DFT results

an O vacancy with added N near the interface of amorphous HfO2 on monolayer WS2, 1.1 Å into the amorphous HfO2 from interface 1 by HISS (remark: one site in one model; the same calculation in HSE06 missed its lab check) -> defect level (+1/-1) above the valence band edge of monolayer WS2 1.81 eV